DFT results

Calculations on the O<sub>2</sub> interstitial in amorphous InGaZnO<sub>4</sub> with a low mass density of 5.53 g cm⁻³ (at a site beside a void where it rests at charge 0 as a triplet O2 molecule, with O bonded to no metal, and O bonded to no metal) with HISS (remark: a learned potential made the glass; not checked against measurements, and a related check on crystals missed; one site in one model; includes a lasting rearrangement of the glass) yield a defect correlation energy U_eff of 0.57 eV.
Calculations on N on O's site in amorphous In-Zn oxide (In:Zn = 1:2) (at an O site originally bonded to Zn at 1.96 Å, Zn at 2.03 Å, In at 2.06 Å, In at 2.46 Å) with r²SCAN (remark: a learned potential made the glass; not checked against measurements, and a related check on crystals missed; a single hole may be bound too weakly; one site in one model) yield a defect correlation energy U_eff of 0.16 eV.
Calculations on interstitial C near the interface of SiO2 on the polar faces of 4H-SiC (1.0 Å into the amorphous SiO2 from interface 1, the Si face, (0001), of 4H-SiC against SiO2, bonded to 1 H + 1 O + 1 Si at charge +2, bonded to 1 O + 3 Si at charge -2) with r²SCAN (remark: one site in one model; includes a wider rearrangement of the stack; the defect moves or rebonds away from this site; the same calculation in HSE06 missed its lab check) yield an effective electron correlation energy, U_eff, of the defect in charge state 0 of 4.15 eV and an effective electron correlation energy, U_eff, of the defect in charge state -1 of -0.43 eV.